Calculations on the dissociation step *CCHCHCHC → *CHCHCHC + *C on the (100) facet of Rh with harmonic transition-state theory on rev-vdW-DF2 (remark: this method missed its lab check on barriers) yield a log10 of the forward rate constant in s⁻¹ at 200 °C of 0.3, a log10 of the forward rate constant in s⁻¹ at 300 °C of 2.6, a log10 of the forward rate constant in s⁻¹ at 400 °C of 4.2 and a base-10 logarithm of the per-site reverse rate constant in s⁻¹ at 300 °C and unit coverages of -0.8.
Calculations on the reaction HCHO* → HCO* + H* on Ru(0001) precovered with 9.8 CO per nm² (1.02 nm² cell) with harmonic transition-state theory on r²SCAN+rVV10//rev-vdW-DF2 (remark: the same calculation in rev-vdW-DF2 missed its lab check on clean surfaces' barriers) yield a log10 of the forward rate constant in s⁻¹ at 200 °C of 10.0, a log10 of the forward rate constant in s⁻¹ at 300 °C of 10.4, a log10 of the forward rate constant in s⁻¹ at 400 °C of 10.7 and a base-10 logarithm of the per-site reverse rate constant in s⁻¹ at 300 °C and unit coverages of 6.4.
Calculations on the reaction MoBr4* → MoBr3* + Br* on Mo(110) precovered with 10.7 CO per nm² (1.12 nm² cell) with harmonic transition-state theory on rev-vdW-DF2 (remark: this method missed its lab check on clean surfaces' barriers; it may split as it lands; a ligand has nearly left the adsorbed molecule; may be too fast, as any rise to the separated fragments isn't counted) yield a log10 of the forward rate constant in s⁻¹ at 200 °C of 8.8, a log10 of the forward rate constant in s⁻¹ at 300 °C of 9.4 and a log10 of the forward rate constant in s⁻¹ at 400 °C of 9.9.
With harmonic transition-state theory on optB88-vdW//rev-vdW-DF2, we obtain for cyclo[C(CH<sub>3</sub>)CH(O)CHCCH]* → cyclo[C(CH<sub>3</sub>)CCCHCH(O)]* + H* on Ir(100) (remark: the same calculation in rev-vdW-DF2 missed its lab check on barriers) a log10 of the forward rate constant in s⁻¹ at 200 °C of 8.7, a log10 of the forward rate constant in s⁻¹ at 300 °C of 9.5, a log10 of the forward rate constant in s⁻¹ at 400 °C of 10.1 and a base-10 logarithm of the per-site reverse rate constant in s⁻¹ at 300 °C and unit coverages of 8.0.
Calculations on CH<sub>3</sub>C(CH)O(ads) → CH<sub>3</sub>C(C)O(ads) + H(ads) on Al-terminated RuAl(100) with harmonic transition-state theory on rev-vdW-DF2 (remark: this method missed its lab check on barriers) yield a log10 of the forward rate constant in s⁻¹ at 200 °C of -0.9, a log10 of the forward rate constant in s⁻¹ at 300 °C of 1.4, a log10 of the forward rate constant in s⁻¹ at 400 °C of 3.1 and a base-10 logarithm of the per-site reverse rate constant in s⁻¹ at 300 °C and unit coverages of 3.3.